Calculated properties

Ga31O45(BO3) in P1, (1-11) surface | DFT (r2SCAN) (remark: may be polar) | surface energy 1.29 J/m2